Calculated properties

[a learned potential, on a structure that the potential relaxed and DFT didn't] orthorhombic IrSi2 (space group #58): volume by a learned potential, on a structure that it relaxed and DFT didn't = 15.26 Å³ per atom, formation energy by a learned potential, on a structure that it relaxed and DFT didn't = -0.385 eV per atom, energy above rivals by a learned potential, on a structure that it relaxed and DFT didn't = 152 meV per atom
[r2SCAN+rVV10] monoclinic C3Lu2Y2 (space group #5): net moment = 0.00 μB/atom
[r2SCAN] TaNbS (space group P4/nmm): shear modulus = 49 GPa, Young's modulus = 121 GPa
[r2SCAN] tetragonal GeRu4SnTa2 (space group #123): bulk modulus = 252 GPa
[PBEsol] orthorhombic AcNO2Zr (space group #62): energy of formation = -2.83 eV/atom
[r2SCAN] hexagonal IrLi (space group #187): shear modulus = 67 GPa, Young's modulus = 177 GPa
[r2SCAN] tetragonal Ge2LaPd2 (space group #139): energy of formation = -0.89 eV/atom
[r2SCAN] hexagonal O19Pa7Tl (space group #188): energy of formation = -3.50 eV/atom
[r2SCAN+U] triclinic Ba4Mn4O28P7V (space group #1): volume = 13.4 Å³/atom
[r2SCAN] hexagonal Hf2TiW3 (space group #194), (11-22)-oriented surface: work function = 3.85 eV
[r2SCAN] WSe (space group P63/m), (13-40) surface: surface energy = 0.05 J/m2
[r2SCANh] AgBi11In20O48 (space group C2) (remark: the magnetic order is undecided): largest atomic moment = 0.22 μB, magnetisation = 0.02 T, lead of parallel spins over the best other order = 0.0 meV per magnetic atom